DFT results

Ru4SiGe [P-6m2] by PW91 -> density of electronic states g(E) within roughly 0.2 eV on either side of the Fermi level 1.419 states/eV per atom, spin polarization ratio near the Fermi energy -22.95 %, highest spin moment of any atom 0.416 μ_B
B₃CTi₄ [Pm, no. 6], +1.6% isotropic strain within the (001) plane by GGA-PBE -> density of electronic states g(E) within roughly 0.2 eV on either side of the Fermi level 0.489 states/eV per atom, strain-induced change in total energy 7.770 meV/atom, average of the two in-plane principal stresses (tension taken as positive) 7.464 GPa
CN₃Nb₄ [Pm3̄m, no. 221], lattice fixed to that of Hf₄CN₃ by GGA-PBE -> density of electronic states g(E) within roughly 0.2 eV on either side of the Fermi level 0.543 states/eV per atom, modulus of rigidity (Hill average) 114.8 GPa, VRH-averaged elastic modulus E 290.8 GPa, c11 401.9 GPa, c12 110.4 GPa, c44 97.79 GPa
AsCdTe₃ [C2/m, no. 12] by rev-vdW-DF2 (remark: doubtful) -> density of electronic states g(E) within roughly 0.2 eV on either side of the Fermi level 0.190 states/eV per atom
Mn₂NbO₆Ru [R3, no. 146] by GGA-PBE (remark: not the ground state) -> density of electronic states g(E) within roughly 0.2 eV on either side of the Fermi level 0.357 states/eV per atom, spin polarization ratio near the Fermi energy 99.91 %, highest spin moment of any atom 4.613 μ_B
ordered Sn₀.₄Ge₀.₂Si₀.₄ [Imm2, no. 44], +2.4% strain along [100], no Poisson relaxation by GGA-PBEsol -> density of electronic states g(E) within roughly 0.2 eV on either side of the Fermi level 0.079 states/eV per atom, strain-induced change in total energy 4.630 meV/atom, stress along the uniaxial loading direction (positive for tension) 2.385 GPa
MoN₂Ti [P3̄m1, no. 164] by r²SCAN+rVV10 (remark: doubtful) -> density of electronic states g(E) within roughly 0.2 eV on either side of the Fermi level 0.278 states/eV per atom
beta-Sn [I41/amd] by revTPSS -> density of electronic states g(E) within roughly 0.2 eV on either side of the Fermi level 0.460 states/eV per atom, mean Fermi speed 13.13 10⁵ m/s
Pt₄Ru [I4/mmm, no. 139], +1.5% (001) biaxial strain, out-of-plane dimension fixed by GGA-PBE (remark: doubtful) -> density of electronic states g(E) within roughly 0.2 eV on either side of the Fermi level 1.326 states/eV per atom, strain-induced change in total energy 11.84 meV/atom
GaZn [P4/mmm, no. 123] by GGA-PBE -> density of electronic states g(E) within roughly 0.2 eV on either side of the Fermi level 0.393 states/eV per atom
Na2Ni2CS [P4mm] by GGA-PBEsol -> density of electronic states g(E) within roughly 0.2 eV on either side of the Fermi level 0.449 states/eV per atom
SrCaTa2O6 [Imm2] by DFT-LDA -> density of electronic states g(E) within roughly 0.2 eV on either side of the Fermi level 0.269 states/eV per atom
TiMo7 [C2/m] by GGA-PBEsol -> density of electronic states g(E) within roughly 0.2 eV on either side of the Fermi level 0.494 states/eV per atom
CoPtGeSi [P21], +2.4% uniaxial strain along [100], other dimensions held by GGA-PBE -> density of electronic states g(E) within roughly 0.2 eV on either side of the Fermi level 0.575 states/eV per atom, strain-induced change in total energy 5.282 meV/atom, stress along the uniaxial loading direction (positive for tension) 4.862 GPa
rock-salt tin antimonide, +3% isotropic strain within the (001) plane by GGA-PBEsol -> density of electronic states g(E) within roughly 0.2 eV on either side of the Fermi level 0.501 states/eV per atom, mean Fermi speed 12.41 10⁵ m/s, strain-induced change in total energy 21.09 meV/atom, average of the two in-plane principal stresses (tension taken as positive) 3.886 GPa
Co3Cu3Sn2 [R-3m] by GGA-PBE -> density of electronic states g(E) within roughly 0.2 eV on either side of the Fermi level 0.617 states/eV per atom, spin polarization ratio near the Fermi energy -38.31 %, highest spin moment of any atom 1.504 μ_B
B₄ScTa [Pmmm, no. 47] by GGA-PBEsol -> density of electronic states g(E) within roughly 0.2 eV on either side of the Fermi level 0.114 states/eV per atom
ordered In₀.₇₅Al₀.₂₅As [Pmmm, no. 47] by GGA-PBEsol -> density of electronic states g(E) within roughly 0.2 eV on either side of the Fermi level 0.368 states/eV per atom
B₃N₄Sb [Pmm2, no. 25] by DFT-LDA -> density of electronic states g(E) within roughly 0.2 eV on either side of the Fermi level 0.216 states/eV per atom
Hg₂Th [P6₃/mmc, no. 194], -3.6% (101̄0) biaxial strain, out-of-plane dimension fixed by GGA-PBEsol -> density of electronic states g(E) within roughly 0.2 eV on either side of the Fermi level 0.648 states/eV per atom, strain-induced change in total energy 43.27 meV/atom, average of the two in-plane principal stresses (tension taken as positive) -8.260 GPa
GeSiCSn [P3m1], -2.4% uniaxial strain along [11-20] by DFT-LDA -> density of electronic states g(E) within roughly 0.2 eV on either side of the Fermi level 0.092 states/eV per atom, strain-induced change in total energy 6.437 meV/atom, stress along the uniaxial loading direction (positive for tension) -4.763 GPa
Co₃Mn₂Ni₃ [Pmm2, no. 25] by GGA-PBE -> density of electronic states g(E) within roughly 0.2 eV on either side of the Fermi level 1.464 states/eV per atom, spin polarization ratio near the Fermi energy 47.68 %, highest spin moment of any atom 2.394 μ_B
Ba₂O₆PbRu [P4/mmm, no. 123] by SCAN -> density of electronic states g(E) within roughly 0.2 eV on either side of the Fermi level 0.149 states/eV per atom, spin polarization ratio near the Fermi energy -41.53 %, highest spin moment of any atom 1.878 μ_B
CoFe [Cmmm, no. 65] by PBE+rVV10L -> density of electronic states g(E) within roughly 0.2 eV on either side of the Fermi level 1.093 states/eV per atom, spin polarization ratio near the Fermi energy -58.09 %, highest spin moment of any atom 2.506 μ_B [experiment: CoFe (CuZn type, Pm-3m): ordered moment 3 μB (for Fe, ordered state)]